| formula | symmetry | system | method | remark | result |
|---|---|---|---|---|---|
| CoNi4Cu3(11-20) surface | P3m1, No. 156 | 6.2 Å slab | PBEsol | - | density of states within about 0.2 eV of the Fermi level 1.239 states/eV per atom; spin polarisation near the Fermi level -70.68 %; largest spin moment on one atom 1.883 μB |
| AgCuAu2Sn2(100) surface | Immm, No. 71 | 7.9 Å slab | PBEsol | - | surface energy 0.84 J/m2 |
| K3CrH6(110) surface | Fm-3m, No. 225 | 5.9 Å slab | BLYP | - | net magnetic moment 0.30 μB/atom |
| MoCS | Cmc21, No. 36 | P_S, sublattice concentration 1/12 | r2SCAN | doubtful: it includes the strain energy of another functional's geometry | substitution energy -0.45 eV |
| CaAg2In | - | (10-10) slab, with a thickness of about 8 Å, orientation given in the ordered crystal's own axes | HISS | - | calculated band gap 0.00 eV |
| Au4Pd3 | Immm, No. 71 | - | r2SCAN | - | elastic Debye temperature 211.6 K |
| La2Pt2Pd4B | I4/mmm, No. 139 | - | r2SCAN | - | lattice constant a 6.069 Å; lattice constant c 8.578 Å; density 11.61 g/cm³; mean distance to the nearest neighbour 2.376 Å; mean distance from Pt to its nearest neighbour 2.109 Å |
| Lu2O2Se | P-3m1 | (11-20) surface, 5.6 Å film | HSE06 | - | calculated band gap 2.52 eV |
| Sc2HfN3 | P-3m1 | neutral C interstitial, 24-atom cell, from the pure elements | r2SCAN | - | formation energy 5.09 eV |
| Si3C2Ge | P1, No. 1 | - | vdW-DF2 | - | density of states within about 0.4 eV of the Fermi level 0.108 states/eV per atom |
| Ti5Nb | Amm2 | - | r2SCAN+SOC | doubtful: it includes the strain energy of another functional's geometry | formation energy 0.06 eV/atom |
| Zn7S4Te3 | R3m, No. 160 | Vac_Zn^{0} (site 3 of 7), 42 atoms per supercell | PBEsol | doubtful: the moment doesn't fit the electron count, so bands are partly filled on this k-mesh | net spin moment of the cell 0.500 μB; largest spin moment on one atom 0.090 μB |
| Pt3Al | P4/mbm, No. 127 | - | rev-vdW-DF2 | - | density of states within about 0.4 eV of the Fermi level 0.538 states/eV per atom |
| Ba3RuFe2O9 | P-3m1, No. 164 | Os_Fe, sublattice concentration 1/4 | r2SCAN-L | doubtful | density of states within about 0.4 eV of the Fermi level 0.279 states/eV per atom; spin polarisation near the Fermi level -29.81 %; net spin moment of the cell 15.78 μB; largest spin moment on one atom 3.812 μB |
| Y3GaSe2(010) surface | Immm, No. 71 | 5.7 Å slab | PBEsol | - | density of states within about 0.2 eV of the Fermi level 0.426 states/eV per atom |
| SrLaO4 | C2/m | - | optB88-vdW | - | calculated band gap 0.00 eV |
| Sc4BiTe3 | Pmm2, No. 25 | - | r2SCAN | - | lattice constant a 4.222 Å; lattice constant b 6.812 Å; lattice constant c 7.310 Å; density 6.094 g/cm³; mean distance to the nearest neighbour 2.969 Å; mean distance from Bi to its 6 nearest neighbours 2.971 Å |
| TaRhSi | Pnma, No. 62 | - | BEEF-vdW | doubtful: it includes the strain energy of another functional's geometry | formation energy -0.80 eV/atom |
| Ti8AlC4 | C2/m, No. 12 | C_i^{0}, 26-atom cell, chemical potentials of the pure elements | PET-OMAD-S (machine-learned potential) | - | formation energy -0.64 eV |
| Ag2Cu5 | I4/mmm, No. 139 | - | EAM (force field) | without LO-TO splitting | highest zone-center phonon frequency 248 cm-1 |
| Zr4Bi3 | I-43d | Sb substituting for Bi, 1 in 12 | HSE06 | - | substitution energy -0.89 eV |
| La2Pt3InGe4 | P-4m2, No. 115 | Vac_Ge^{0} (site 3 of 3), 30 atoms per supercell | r2SCAN+D3(BJ)-ATM+SOC | - | density of states within about 0.4 eV of the Fermi level 0.380 states/eV per atom |
| Ti3Mo2Co | P4/mmm | (101) surface, 11.6 Å film | r2SCAN | - | surface energy 2.50 J/m2 |
| CaPdCd | Pnma | (010) surface, 8.6 Å film | PBEsol | - | surface energy 0.98 J/m2 |
| Y3MnAl3SiGe | P-6, No. 174 | - | PBEsol | - | density of states within about 0.4 eV of the Fermi level 0.514 states/eV per atom; spin polarisation near the Fermi level -47.05 %; largest spin moment on one atom 1.997 μB; magnetocrystalline anisotropy (positive for an easy axis) -0.033 meV/atom; magnetocrystalline anisotropy per volume (positive for an easy axis) -0.277 MJ/m³; orbital moment of the most magnetic element 0.043 μB |
| Sc4InC2S(11-20) surface | P-6m2, No. 187 | 8.4 Å slab | vdW-DF3-opt1 | - | work function 3.50 eV |
| Nb4Mo5 | P-3m1, No. 164 | Vac_Mo^{0} (next to 1 Mo and 7 Nb), Nb-rich environment, 36 atoms per supercell | HSE06 | doubtful: it includes the strain energy of another functional's geometry | formation energy 3.26 eV |
| FePd3 | I4/mmm | (100) surface, 7.7 Å film | r2SCAN | - | net magnetic moment 1.07 μB/atom |
| Ag4Al5 | I4/mmm | - | r2SCAN | - | density of states within about 0.2 eV of the Fermi level 0.331 states/eV per atom |
| La2Pd3CuAl4 | P-4m2, No. 115 | Al_Pd^{0} (4-fold site), 30-atom cell, chemical potentials of the pure elements | HSE06 | doubtful: it includes the strain energy of another functional's geometry | formation energy 0.92 eV |
| Rb2LiRhH6 | P-3m1, No. 164 | Vac_Rh^{0}, 60 atoms per supercell | HSE06 | - | calculated widest gap near the Fermi level 2.064 eV; calculated gap between filled and empty levels 0.000 eV; net spin moment of the cell 3 μB; largest spin moment on one atom 0.191 μB |
| Sr3Al2O6 | I4/mmm | (101) surface, 11.0 Å film | sX-LDA | - | electron affinity 2.11 eV |